First-principles data

Calculations on ZnIn3AsSe4 (P1) (P1 order with 44% unlike pairs) with HSE yield a mass density of 5.232 g cm⁻³, a mean nearest-neighbour distance of 2.544 angstrom, a lattice constant a of 7.197 angstrom, a length of lattice vector b of 7.200 angstrom and a unit-cell parameter c of 11.00 angstrom. Calculations on HfWSe₄ (P3̄m1, No. 164) with r2SCAN+rVV10 yield a mass density of 8.258 g cm⁻³, a mean nearest-neighbour distance of 2.603 angstrom, a lattice constant a of 3.571 angstrom, a unit-cell parameter c of 24.69 angstrom and an average nearest-neighbor distance at the 6-coordinate W site of 2.575 angstrom. With r²SCAN, we obtain for ScTaCoSi₂ (C2/m, No. 12) a mass density of 7.707 g cm⁻³, a mean nearest-neighbour distance of 2.402 angstrom, a lattice constant a of 9.500 angstrom, a length of lattice vector b of 3.877 angstrom, a unit-cell parameter c of 9.105 angstrom and a conventional unit cell angle β of 118.8 deg. With r²SCAN, we obtain for Mg₃CoO₄ (Cmmm, No. 65) a mass density of 4.346 g cm⁻³, a mean nearest-neighbour distance of 2.083 angstrom and an average nearest-neighbor distance at the 6-coordinate Co site of 2.128 angstrom. With r²SCAN, we obtain for HgTiPt₆ (P4/mmm, No. 123) a mass density of 18.68 g cm⁻³, a mean nearest-neighbour distance of 2.750 angstrom, a lattice constant a of 3.975 angstrom, a unit-cell parameter c of 7.982 angstrom and an average nearest-neighbor distance at the 12-coordinate Hg site of 2.874 angstrom. With r2SCAN+D3(BJ), we obtain for MgSbSe₃ (R3̄, No. 148) a mass density of 4.820 g cm⁻³, a mean nearest-neighbour distance of 2.546 angstrom, a lattice constant a of 6.675 angstrom, a unit-cell parameter c of 20.52 angstrom and an average nearest-neighbor distance at the 4-coordinate Sb site of 2.554 angstrom. Calculations on ReSSe (Pm, No. 6) with r2SCAN+D3(BJ) yield a mass density of 8.579 g cm⁻³, a mean nearest-neighbour distance of 2.420 angstrom, a lattice constant a of 5.856 angstrom, a length of lattice vector b of 3.083 angstrom, a unit-cell parameter c of 12.75 angstrom and a conventional unit cell angle β of 90.86 deg. Calculations on SrAgTeI (P4/nmm, No. 129) with HSE yield a mass density of 5.751 g cm⁻³, a mean nearest-neighbour distance of 3.141 angstrom, a lattice constant a of 5.438 angstrom, a unit-cell parameter c of 8.787 angstrom and an average nearest-neighbor distance at the 8-coordinate I site of 3.602 angstrom. Calculations on In2AsAl2P5 (I-4m2) with r²SCAN yield a mass density of 3.752 g cm⁻³, a mean nearest-neighbour distance of 2.429 angstrom, a lattice constant a of 4.167 angstrom, a unit-cell parameter c of 26.18 angstrom and an average nearest-neighbor distance at the 4-coordinate As site of 2.356 angstrom. Calculations on Zr₃TaIn₂C₂ (P3m1, No. 156) with r²SCAN yield a mass density of 8.359 g cm⁻³, a mean nearest-neighbour distance of 2.473 angstrom, a lattice constant a of 3.309 angstrom, a unit-cell parameter c of 14.84 angstrom and an average nearest-neighbor distance at the 3-coordinate Ta site of 2.208 angstrom. With GGA-PBEsol, we obtain for Ba₂UCrO₆ (P4/mmm, No. 123) (67% unlike-species pairs, P4/mmm ordering) a mass density of 7.719 g cm⁻³ and a mean nearest-neighbour distance of 2.201 angstrom. With HSE, we obtain for ZnPbO₃ (R32, No. 155) (71% unlike-species pairs, R32 ordering) a mass density of 8.672 g cm⁻³ and a mean nearest-neighbour distance of 2.081 angstrom.